{"compound": "Mn(C4H4N2)2(SeCN)2", "space_group": "C2/m", "method": "r2SCAN+rVV10", "centroid of the Mn-projected phonon DOS [cm⁻¹]": 174, "centroid of the C-projected phonon DOS [cm⁻¹]": 823, "centroid of the N-projected phonon DOS [cm⁻¹]": 655, "centroid of the H-projected phonon DOS [cm⁻¹]": 1675, "centroid of the Se-projected phonon DOS [cm⁻¹]": 106}
{"compound": "CdZnSe2", "space_group": "P-4m2", "system": "holes", "method": "HSE06+SOC", "S at carrier concentration 1e+18 cm⁻³ and T = 900 K [uV/K]": 662, "S at carrier concentration 1e+19 cm⁻³ and T = 900 K [uV/K]": 465, "S at carrier concentration 1e+20 cm⁻³ and T = 900 K [uV/K]": 277, "S at carrier concentration 1e+21 cm⁻³ and T = 900 K [uV/K]": 127}